Simulation summary

| crystal | method | result |
|---|---|---|
| Pm-3m Pd3Sn(100) on Fm-3m CaS(100) | r2SCAN+rVV10 | shortest distance across 2.64 Å; interface dipole 1.82 eV |
| NiB(010) [Cmcm]/Al2O3(100) [C2/m] interface | r2SCAN+rVV10 | shortest distance across 2.29 Å; interface dipole 1.26 eV |
| In(110) [I4/mmm]/Sr2ZnN2(001) [I4/mmm] interface | r2SCAN+rVV10 | shortest distance across 2.33 Å; interface dipole 3.02 eV |
| Ar(100) [Fm-3m]/Bi4Si3O12(100) [I-43d] interface, coincidence cell 2 | r2SCAN+rVV10 | shortest distance across 3.23 Å |